Computed values

In₃Ga₃AsSb₅ in Cm, In_Ga[0] center (next to 4 Sb), 36-atom cell, μ_i = μ_i(pure element) by PET-OMat-S (machine-learned potential) => E_form -0.01 eV
La3NiAl5 in P31m, neutral Ni-on-Al antisite (9-fold site), 27-atom cell, from the pure elements by MACE-MPA-0 (machine-learned potential) => E_form 0.06 eV